## hydroxylated monoclinic HfO2(-111) surface (2.3 terminal OH/nm², 2.3 bridging OH/nm²), S atom (in ClOS; bonded to O and Cl, and to O of the surface) of reacted SOCl2 (split into ClOS (on Hf and O) and Cl (on Hf)), θ = 0.76 nm⁻²
r2SCAN on r2SCAN+rVV10 geometries results
remark: other products may be lower; less sure, as electrons probably drifted into a level that the hole pulls down
Bader charge of S (with the core hole, counting its charge): 1.86 e
adsorbate's gain of Bader electrons with the core hole (which overstates the charge transfer): 0.78

## bare TiN(100) surface, S atom (in CH3O2S; bonded to 2 O and C) of reacted MeSO3H (split into CH3O2S (on Ti) and OH (on Ti)), θ = 0.86 nm⁻²
r2SCAN on r2SCAN+rVV10 geometries results
remark: other products may be lower
Bader charge of S (ground state): 1.95 e
Bader charge of S (with the core hole, counting its charge): 1.32 e
adsorbate's gain of Bader electrons with the core hole (which overstates the charge transfer): 0.65

## bare (111)-oriented rhodium surface, S atom (bonded to 2 O, and to 2 Rh of the surface) of intact adsorbed SO2, θ = 1.01 nm⁻²
r2SCAN on r2SCAN+rVV10 geometries results
Bader charge of S (ground state): 1.92 e
Bader charge of S (with the core hole, counting its charge): 1.35 e
adsorbate's gain of Bader electrons with the core hole (which overstates the charge transfer): 1.00

## cobalt metal (P63/mmc), decohesion at a (0001) layer of sulfur atoms substituting for cobalt, 1 S per 4 primitive in-plane unit cells (planar density 4.78 × 10¹⁴ cm⁻²), electrically neutral cell, cleaved between layers initially 1.98 Å apart, S on the relaxed fracture surface
PBEsol results
Bader charge of S: -0.58 e
shortest S-Co distance: 2.175 Å
height of S above the outermost host atom: 1.26 Å
magnetic moment of S: 0.02 μB